crystal & symmetry & system & experiment & theory & remark & result \\
\hline
orthorhombic Fe5PtPdNi & Amm2 & +1% (001) biaxial strain & - & EAM (force field) & - & cell volume per atom 12.2 Å³/atom \\
rhombohedral TiNb2Pt4Al & R-3m & - & - & PET-OMat-S (machine-learned potential) & - & cell volume per atom 16.4 Å³/atom \\
Mg4ZrAg5 & P4/mmm & -1% biaxial strain in the (110) plane & - & r2SCAN+rVV10 & - & DOS near E_F (about ±0.2 eV) 0.455 states/eV per atom \\
monoclinic C2H6Zn & P21/c & external pressure of 4 GPa & - & r2SCAN+D4 & doubtful & hole effective mass (harmonic mean over directions) 1.589 m0 \\
tetragonal SrPbMo2O8 & I-4 & uniaxially strained by +0.8% along [001] & - & HSE06 & - & cell volume per atom 15.0 Å³/atom \\
FeSi2 & Fm-3m & +1.5% biaxial strain in the (111) plane & - & r²SCAN & - & DOS near E_F (about ±0.2 eV) 0.837 states/eV per atom; mean magnitude of the group velocity on the Fermi surface 4.193 10⁵ m/s; E_strain 4.086 meV per atom; half-trace of the in-plane stress tensor (compression negative) 3.483 GPa \\
anatase TiO2 & - & shear strain of +2.25% between the [001] and [100] directions & unstrained TiO2 (anatase, I41/amd): electron mass = 1 m_e (single crystal) & optB88-vdW & - & average electron effective mass 0.59 m0 \\
monoclinic MgMoS4 & P2/c & - & - & r2SCAN+rVV10 & - & DOS near E_F (about ±0.4 eV) 0.191 states/eV per atom \\
infinite-layer SrCuO2 & P4/mmm & -3.6% biaxial strain in the (100) plane, other dimensions held & - & WC & - & DOS near E_F (about ±0.2 eV) 0.173 states/eV per atom; mean magnitude of the group velocity on the Fermi surface 6.863 10⁵ m/s \\
La2RhIn4Pb2 & I4/mmm & on the lattice of La2RhIn4Ge2 & - & MACE-MPA-0 (machine-learned potential) & - & bulk modulus B 101 GPa \\
trigonal LaZrNbO6 & P-31c & - & - & r²SCAN & - & modulus of rigidity (Hill average) 55.79 GPa; VRH Young's modulus 147.8 GPa; C11 273.9 GPa; C12 141.0 GPa; C13 93.45 GPa \\
tetragonal CsSn2Br5 & I4/mcm & uniaxially strained by -3% along [110] & - & r²SCAN & doubtful & hole effective mass (harmonic mean over directions) 1.923 m0 \\
ScPt5Sb & P4/mmm & - & - & optB88-vdW & - & calculated E_gap 0.00 eV \\
triclinic HfPtS4 & P1 & external pressure of 1.5 GPa & - & r2SCAN0 & - & calculated E_gap 2.43 eV \\
trigonal Ba2Al3FeO8 & P3 & - & - & GGA-PBEsol & - & formation enthalpy -2.73 eV atom⁻¹ \\
orthorhombic Ba3Ge2Si2 & Immm & biaxially strained by +2.25% in the (001) plane, cell otherwise fixed & - & r²SCAN & - & calculated E_gap 0.00 eV \\